According to LAK, V_O in TiN(111)/a-HfO2/TiN(111) with 5.2 additional O/nm² (at interface 2, 1.6 Å away from the last atomic plane of the electrode, bonded to 3×Hf and 3×Ti, 8.6×10¹³ cm⁻²) (remark: one site in one model) has a number of electrons transferred from the defect to the electrode (Bader) of 0.55. According to HSE06 hybrid DFT, the Si_Zr defect in an MIM stack of orthorhombic Hf0.5Zr0.5O2 between TiN(111) electrodes with an excess of 5.6 O/nm² (site with 6 O ligands inside the orthorhombic Hf0.5Zr0.5O2 layer, 3.2 Å away from the electrode's last atomic plane at interface 2, areal concentration 6.3×10¹³ per cm²) (remark: one site in one model; run without spin) has a number of electrons transferred from the defect to the electrode (Bader) of 0.01 and a Bader partial charge of Si of 3.29 e.